Calculated properties

SnSSe in P6_3mc, neutral Se interstitial (Se_i), 24-atom supercell, referenced to the pure elements
functional: rVV10
remark: doubtful
ΔEf: 1.22 eV

OsW2Te4 in P-1
functional: mBEEF
remark: doubtful: it includes the strain energy of another functional's geometry
formation energy: -0.12 eV/atom

VTa2O6 in C2/m, F dopant on an O site (F_O) (next to 1 Ta), 1 out of 24
functional: r²SCAN+D3(BJ)
net μ_spin per cell: 13 μ_B
largest single-site spin moment (m_max): 2.371 μ_B

Ca6CoNiMn2O12 in R32
functional: r²SCAN0
remark: not the ground state
largest single-site spin moment (m_max): 2.957 μ_B